Simulation summary

Crystal & Space group & System & Method & Computed direct band gap [eV] & experiment \\
\hline
β-BiCsS2 & - & (001) face, 10.8 Å film & HSE12s & 2.577 & bulk BiCsS2 (β, CsSbS2 type, P21/c): band gap = 1.43 eV \\
monoclinic CdRb2SbH & No. 11 & (010) face, 7.1 Å film & r²SCAN & 1.315 & - \\
orthorhombic InRbPo & No. 63 & (001) face, 8.3 Å film & GGA-PBEsol & 0.884 & - \\
rhombohedral AlIn4N3P2 & No. 160 & (11-20) face, 5.5 Å film & HISS+SOC & 1.874 & - \\